Computed values

When ScGaN2 [P3m1] is calculated with DFT-PBEsol, the enthalpy of formation is -1.1 eV per atom.

We ran MACE-MPA-0 (machine-learned potential) on ZrNbSi [P3m1] and found that its enthalpy of formation is -0.1 eV per atom.

When NbVSi [P3m1] is calculated with SCAN, the enthalpy of formation is 0.0 eV per atom.

When ordered Cd0.5Zn0.5S [P-4m2] is calculated with PET-OMat-S (machine-learned potential), the enthalpy of formation is -0.7 eV per atom.

When CoNiSi4 [P4/mmm] is calculated with DFT-PBE, the enthalpy of formation is -0.4 eV per atom.

When YNi2Si2 [I4/mmm] is calculated with DFT-r2SCAN, the enthalpy of formation is -0.9 eV per atom.

When ordered Nb0.5Ta0.5C [P4/nmm] is calculated with DFT-PBEsol, the enthalpy of formation is -0.7 eV per atom.

We ran PET-OMat-S (machine-learned potential) on PbSe2Sn [R-3m] and found that its enthalpy of formation is -0.5 eV per atom.

We ran DFT-r2SCAN on ordered Ge0.5Si0.5O2 [I-4] and found that its enthalpy of formation is -2.4 eV per atom.

We ran DFT-PBE on B2Sr [P6/mmm] and found that its enthalpy of formation is 0.2 eV per atom.

We ran DFT-PBEsol on B2 RuSi and found that its enthalpy of formation is -0.7 eV per atom. In the lab, RuSi (phase not stated) shows a formation enthalpy of -84.5 kJ/mol (298 K).

We ran DFT-PBEsol on LuRu2Si2 [I4/mmm] and found that its enthalpy of formation is -0.9 eV per atom.

When ordered CuI0.25Cl0.75 [P-43m] is calculated with DFT-PBEsol, the enthalpy of formation is -0.4 eV per atom.

We ran DFT-PBEsol on Ca3MgGe2 [Pn-3m] and found that its enthalpy of formation is -0.5 eV per atom.

We ran PET-OMat-S (machine-learned potential) on N4Nb2TaTi [P4mm] and found that its enthalpy of formation is -1.2 eV per atom.

We ran DFT-PBEsol on half-Heusler CuMgSn and found that its enthalpy of formation is -0.2 eV per atom.

We ran LAK on ordered Sn0.875Si0.125 [P-43m] (remark: doubtful: it includes the strain energy of another functional's geometry) and found that its enthalpy of formation is 0.1 eV per atom.

We ran LAK on AlCNW [P3m1] and found that its enthalpy of formation is -0.3 eV per atom.

When N2ScY [P4/nmm] is calculated with MACE-MPA-0 (machine-learned potential), the enthalpy of formation is -1.8 eV per atom.